First-principles data

| Compound | Symmetry | System | Theory | Result |
|---|---|---|---|---|
| BaV₂P₄O₁₄ | P1̄, #2 | - | r2SCANh | theoretical gap between filled and empty levels 2.327 eV; largest spin moment on one atom 1.637 μB |
| Si | - | substitutional Cd (CdSi), sublattice concentration 1/54 | DFT-LDA | theoretical gap between filled and empty levels 0.000 eV |
| InCu₃Ga₄O₈ | Pmm2, #25 | substitutional Pb on the Ga site (PbGa) (site 1 of 2), sublattice concentration 1/8 | GGA-PBEsol | theoretical gap between filled and empty levels 0.000 eV |
| YPd₃Se₄ | Pm3̄n, #223 | neutral Pd-on-Se antisite defect (PdSe), calculated in a cell of 32 atoms | HISS | theoretical gap between filled and empty levels 0.000 eV |
| CsInBr₃ | R3̄, #148 | substitutional Ge on the In site (GeIn) (site 1 of 2), sublattice concentration 1/6 | HISS | theoretical gap between filled and empty levels 0.000 eV; largest spin moment on one atom 0.169 μB |
| ordered NbAs₀.₃₇₅P₀.₆₂₅ | Amm2, #38 | substitutional O on the P site (OP) (site 4 of 4), sublattice concentration 1/10 | GGA-PBEsol | theoretical gap between filled and empty levels 0.000 eV |
| Ru2As3P | Pm | Pb substituting for P, 1 in 4 | GGA-PBEsol | theoretical gap between filled and empty levels 0.000 eV |
| ordered Hf₀.₂₅Ti₀.₇₅O₂ | Cm, #8 | neutral vacant O site (VO) (site 1 of 8), calculated in a cell of 36 atoms | HSE | theoretical gap between filled and empty levels 0.408 eV |